* monoclinic ZrO2 (space group P21/c), Mo on Zr's site, charge -1, spin 3/2, about C1 symmetry, nucleus: Zr with 7 O at 2.06 to 2.27 Å, 3.18 Å from the atom with the most spin: PBEsol on HSE06 geometries (remark: not checked against measurements) quadrupole interaction constant eQV_zz/h for zirconium-91 -21.2 MHz